DFT results

- Ta4Fe3 in P6/mmm: r²SCAN density of states at the Fermi level with spin-orbit coupling 0.77 per eV per atom, cohesive energy Ec including the spin-orbit interaction 6.34 eV/atom